Formula	Case	Functional	Remark	Oxygen K-edge photoabsorption onset (defined by σ reaching 0.25 Mb) [eV]	O K-edge absorption centroid position in the 528–548 eV window [eV]	Energy of the 1st of 2 peaks in the oxygen K-edge X-ray absorption spectrum [eV]	O K-edge photoabsorption peak location (no. 2 of 2) [eV]
low-density a-InGaZnO$_{4}$ (ρ = 5.53 g/cm³)	O atom (neighbours Ga at 1.84 Å (which has 3 O), Zn at 1.94 Å (4 O), Zn at 1.95 Å (4 O), Zn at 2.36 Å (5 O); 3.33 Å from the defect) at an O vacancy (charge 0; the missing O was bonded to 2 Ga and 3 Zn; nearest metals Zn at 1.7 Å, Ga at 1.7 Å, Ga at 2.3 Å, Zn at 2.4 Å and Zn at 2.5 Å), broadening of 1 eV, energy axis shifted so the ZnO peak matches experiment	LAK with a full core hole on r2SCAN geometries	such values missed their lab check; a learned potential made the glass	531.69	538.83	535.1	538.8